First-principles data

PtPd3 (Cmmm) by r²SCAN => elastic stiffness constant C44 83.5 GPa, elastic stiffness constant C55 35.6 GPa, elastic stiffness constant C66 80.3 GPa
AlAg9S6 (P1) by r²SCAN => elastic stiffness constant C11 79.3 GPa, elastic stiffness constant C12 56.9 GPa, elastic stiffness constant C13 52.2 GPa, elastic stiffness constant C22 92.2 GPa, elastic stiffness constant C23 52.2 GPa, elastic stiffness constant C33 82.1 GPa
Zn(H2PO2)2·H2O (P21/c) by r²SCAN => elastic stiffness constant C44 16.6 GPa, elastic stiffness constant C55 16.4 GPa, elastic stiffness constant C66 19.8 GPa, elastic stiffness constant C15 -1.5 GPa, elastic stiffness constant C25 -0.6 GPa, elastic stiffness constant C35 -9.4 GPa
W2CuCaO8 (P-1) by r²SCAN => elastic stiffness constant C45 -4.8 GPa, elastic stiffness constant C46 -11.9 GPa, elastic stiffness constant C56 -12.2 GPa
Ir2V3Ti3 (R32) by r²SCAN => elastic stiffness constant C11 305 GPa, elastic stiffness constant C12 131 GPa, elastic stiffness constant C13 144 GPa, elastic stiffness constant C33 309 GPa, elastic stiffness constant C44 88.3 GPa, elastic stiffness constant C14 9.1 GPa
Ga4IrSc5 (P4/mmm) by r²SCAN => elastic stiffness constant C11 104 GPa, elastic stiffness constant C12 101 GPa, elastic stiffness constant C13 84.8 GPa, elastic stiffness constant C33 106 GPa, elastic stiffness constant C44 75.7 GPa, elastic stiffness constant C66 76.9 GPa
ordered LaNi2As0.5P1.5 (P-4m2) by r²SCAN => elastic stiffness constant C11 215 GPa, elastic stiffness constant C12 91.2 GPa, elastic stiffness constant C13 97.6 GPa, elastic stiffness constant C33 220 GPa, elastic stiffness constant C44 95.1 GPa, elastic stiffness constant C66 57.2 GPa
Bi2Zr (Pnnm) by r²SCAN+rVV10 => elastic stiffness constant C11 132 GPa, elastic stiffness constant C12 50.3 GPa, elastic stiffness constant C13 51.0 GPa, elastic stiffness constant C22 134 GPa, elastic stiffness constant C23 58.4 GPa, elastic stiffness constant C33 117 GPa